Compound	Space group	Method	Result
Y-Ru-Ga compound Y6Ru5Ga	Immm, orthorhombic	r2SCAN	number of 4p electrons per gallium atom in filled states 2.2; occupied Ga 4p band center relative to the Fermi level -2.03 eV
Sc-Ag-Ga compound ScAgGa	Imm2, orthorhombic	r2SCAN	number of 3d electrons per scandium atom in filled states 1.8; occupied Sc 3d band center relative to the Fermi level -1.92 eV; number of 4d electrons per silver atom in filled states 9.7; occupied Ag 4d band center relative to the Fermi level -5.54 eV; number of 4s electrons per gallium atom in filled states 1.3; occupied Ga 4s band center relative to the Fermi level -6.73 eV
In2AlSbSe6	C2/c	r2SCAN+rVV10	number of 5p electrons per antimony atom in filled states 2.4; number of 4p electrons per selenium atom in filled states 4.5; centroid of the occupied Se 4p PDOS (E_VBM = 0) -2.37 eV
ZnCoAs2O7	P21/c	r2SCAN+U	number of 4p electrons per arsenic atom in filled states 1.2; centroid of the occupied As 4p PDOS (E_VBM = 0) -5.67 eV; number of 2p electrons per oxygen atom in filled states 5.1; centroid of the occupied O 2p PDOS (E_VBM = 0) -3.36 eV
Li2AgVS4	P-42m	r2SCAN+rVV10	number of 4d electrons per silver atom in filled states 9.7; centroid of the occupied Ag 4d PDOS (E_VBM = 0) -3.45 eV; number of 3d electrons per vanadium atom in filled states 3.8; centroid of the occupied V 3d PDOS (E_VBM = 0) -2.65 eV; number of 3p electrons per sulfur atom in filled states 4.8; centroid of the occupied S 3p PDOS (E_VBM = 0) -2.31 eV
Rb3NpO4(OH)2·H2O	P21/c	r2SCAN	number of 4p electrons per rubidium atom in filled states 6.0; centroid of the occupied Rb 4p PDOS (E_VBM = 0) -9.13 eV; number of 6d electrons per neptunium atom in filled states 1.8; centroid of the occupied Np 6d PDOS (E_VBM = 0) -3.04 eV; number of 5f electrons per neptunium atom in filled states 3.6; centroid of the occupied Np 5f PDOS (E_VBM = 0) -1.67 eV
manganese silicide (Mn5Si2)	P41212, tetragonal	r2SCAN	number of 3d electrons per manganese atom in filled states 5.8; occupied Mn 3d band center relative to the Fermi level -2.66 eV; number of 3p electrons per silicon atom in filled states 3.3; occupied Si 3p band center relative to the Fermi level -4.12 eV
Ti-Ta-Mo compound Ti3Ta2Mo	P-1, triclinic	r2SCAN	number of 3d electrons per titanium atom in filled states 2.9; occupied Ti 3d band center relative to the Fermi level -1.31 eV; number of 5d electrons per tantalum atom in filled states 4.1; occupied Ta 5d band center relative to the Fermi level -1.71 eV; number of 4d electrons per molybdenum atom in filled states 5.5; occupied Mo 4d band center relative to the Fermi level -1.88 eV
Ti4FeRh3	P4/mmm	r2SCAN	number of 3d electrons per titanium atom in filled states 2.8; occupied Ti 3d band center relative to the Fermi level -2.55 eV; number of 3d electrons per iron atom in filled states 6.9; occupied Fe 3d band center relative to the Fermi level -2.19 eV; number of 4d electrons per rhodium atom in filled states 8.3; occupied Rh 4d band center relative to the Fermi level -3.49 eV
FeCo3Al2	P4/mmm	r2SCAN	number of 3d electrons per iron atom in filled states 6.6; occupied Fe 3d band center relative to the Fermi level -3.35 eV; number of 3d electrons per cobalt atom in filled states 8.0; occupied Co 3d band center relative to the Fermi level -2.15 eV; number of 3p electrons per aluminum atom in filled states 2.4; occupied Al 3p band center relative to the Fermi level -4.27 eV
Ba-Rh-Au-Sn compound Ba2Rh3AuSn4	P-4m2, tetragonal	r2SCAN	number of 5s electrons per tin atom in filled states 1.5; occupied Sn 5s band center relative to the Fermi level -7.51 eV; number of 5p electrons per tin atom in filled states 2.8; occupied Sn 5p band center relative to the Fermi level -2.75 eV
C8H22Al2F2N2O8P2	P-1, triclinic	r2SCAN+rVV10	number of 2p electrons per fluorine atom in filled states 5.7; centroid of the occupied F 2p PDOS (E_VBM = 0) -2.56 eV